DFT results

In4Ga3AlN8 (P3m1), Zn substituting for In (site 2 of 4), 1 in 12 by DFT-r2SCAN -> substitution energy 0.9 eV
hexagonal S4 Ta1 W1 (P-6m2) by DFT (LDA) -> density of states within about 0.4 eV of the Fermi level 0.333 states/eV per atom
orthorhombic Bi2 Ca2 O1 Sr2 (Imm2), (100) surface plane, 9.6 Å thick film by PBE+D3 (remark: doubtful: it includes the strain energy of another functional's geometry) -> surface energy 0.9 J/m2
orthorhombic Ga2 Nb1 Ti1 (Pmmm) by DFT-r2SCAN -> calculated band gap 0.0 eV
rock salt rubidium bromide (Fm-3m), (001) surface plane, 13.6 Å thick film by DFT-HSE06 -> calculated smallest direct gap 5.346 eV [measured: bulk RbBr (Fm-3m): band gap = 7.7 eV (single crystal)]
SnPb2S3 (I4/mmm), (110) surface, 11.9 Å film by HSE06@PBE -> calculated smallest direct gap 1.650 eV
WMoTe4 (P-6m2), neutral Te vacancy (next to 3 W), 24-atom cell, from the pure elements by DFT (LDA) (remark: doubtful: it includes the strain energy of another functional's geometry) -> formation energy 3.2 eV
η-diiron carbide, (001) surface plane, 5.6 Å thick film by DFT-PBEsol -> surface energy 3.0 J/m2
rhombohedral As2 Cu4 Sr1 (R-3m), silicon replacing arsenic (SiAs), 25% Si substitution by rev-vdW-DF2 -> density of states within about 0.4 eV of the Fermi level 0.270 states/eV per atom
monoclinic Ge5 Pb1 (C2/m), (110) surface plane, 8.0 Å thick film by RPBE+D3 (remark: doubtful: it includes the strain energy of another functional's geometry) -> surface energy 0.7 J/m2
MoSi2-type Au2Al, (110) surface plane, 9.4 Å thick film by EAM (force field) -> surface energy 0.9 J/m2
trigonal Ba1 Cd2 Sb2 (P-3m1), (10-11) surface plane, 7.3 Å thick film by DFT (LDA) (remark: doubtful: it includes the strain energy of another functional's geometry) -> surface energy 0.4 J/m2